Calculated properties

compound  space group  case  functional  remark  result
triclinic CaGe$_2$O$_5$  -  -1.5% uniaxial strain along [010]  GGA-PBE  -  mean electron effective mass 0.34 electron masses
orthorhombic Sc$_2$CO$_5$  Imm2  -  SevenNet-l3i5+D3(BJ) (machine-learned potential)  -  formation energy -2.5 eV per atom
CaF2-type nickel disilicide  -  -  GGA-PBEsol  -  lowest optical phonon at the zone centre (negative if imaginary) 310.0 cm⁻¹
KScBr4  Cmmm  -  GGA-PBE  -  volume 37 Å³ per atom
GaAs  P63/mmc  -  LDA (VWN)+SOC  -  density of states at the Fermi level 0.414 states/eV per atom
monoclinic Au$_2$CuSn$_3$  Cm  -3% biaxial strain in the (010) plane  r²SCAN  -  density of states within about 0.4 eV of the Fermi level 0.342 states/eV per atom; mean in-plane stress, positive in tension -4.092 GPa
Mo2S3Se  -  sheet  HSE06@PBE  -  theoretical smallest direct gap 2.296 eV
orthorhombic Hf$_3$NbO$_8$  Cmmm  -  r²SCAN  doubtful  density of states within about 0.4 eV of the Fermi level 0.341 states/eV per atom